Computed values

- CeZnGe (space group P63/mmc), (10-14) surface: RPBE (remark: on (10−14), C next to Zn, O to Ce) barrier to splitting adsorbed CO2 in RPBE 0.66 eV